First-principles data

PBEsol predicts that B2 MnPd (Pm-3m) (+2.4% biaxial strain in the (001) plane, other dimensions held) (remark: not the ground state; doubtful) has an energy relative to the unstrained structure of 12.79 meV per atom.
HSE06 gives SnGe6Se3Te4 (No. 160) a calculated energy band gap of 0.41 eV.
LDA gives 2H-AlAgO2 (+2.4% (11-20) biaxial strain, out-of-plane dimension fixed) an energy relative to the unstrained structure of 18.06 meV per atom and an average in-plane stress (tensile positive) of 10.68 GPa.
LDA gives C7Br5N (No. 7) (remark: doubtful: it includes the strain energy of another functional's geometry) an E_form of 0.25 eV atom⁻¹.